First-principles data

| crystal | space group | functional | K$_0$ [GPa] |
|---|---|---|---|
| double perovskite Ba$_2$MgO$_6$Te | - | GGA-PBEsol | 125 |
| Al$_3$NiTa$_2$ | R-3m, #166 | PET-OMat-S (machine-learned potential) | 167 |
| CaBiS2Cl | C2/m | GGA-PBEsol | 33 |
| SbTiZn$_2$ | I-4m2, #119 | MACE-MPA-0 (machine-learned potential) | 103 |